First-principles data

Task: estimate the r²SCAN result for WMoO6 (P4cc) (-1.5% biaxial strain in the (100) plane).
Answer: volume per atom 13.2 Å^3/atom

Q: What does SevenNet-0 (machine-learned potential) give for trigonal lutetium scandium oxide (LuScO<sub>3</sub>) (P3m1, no. 156)?
A: The volume per atom is 12.0 Å^3/atom.

Task: estimate the PBE result for TiGeO4 (Cmmm) (+2% biaxial strain in the (100) plane) (remark: doubtful).
Answer: static dielectric constant ε<sub>0</sub> 247.1

Task: estimate the PET-MAD-S 1.6 (machine-learned potential) result for tetragonal FeLiP (P4/nmm, no. 129) (uniaxially strained by +3% along [001]).
Answer: lowest zone-center optical phonon frequency (negative if imaginary) 244.6 cm⁻¹

Q: What does PET-OMat-S (machine-learned potential) give for orthorhombic ordered Hf<sub>0.25</sub>Ti<sub>0.75</sub>O<sub>2</sub> (Cmmm, no. 65)?
A: The volume per atom is 11.2 Å^3/atom.

Q: What does LDA give for SnGe3Si2N8 (Pm) (+1.5% biaxial strain in the (001) plane)?
A: The volume per atom is 12.2 Å^3/atom.

Task: estimate the SevenNet-l3i5 (machine-learned potential) result for KLaRu2O6 (P4/mmm).
Answer: shear modulus (VRH average) 58.60 GPa, modulus of elasticity (Hill average) 157.4 GPa, elastic tensor component C<sub>11</sub> 270.5 GPa, elastic tensor component C<sub>12</sub> 93.35 GPa, elastic tensor component C<sub>13</sub> 132.5 GPa and elastic tensor component C<sub>33</sub> 251.1 GPa

Task: estimate the HSE06@PBE result for In2GaP3 (P3m1) (-1% biaxial strain in the (0001) plane).
Answer: theoretical band gap E<sub>g</sub> 1.18 eV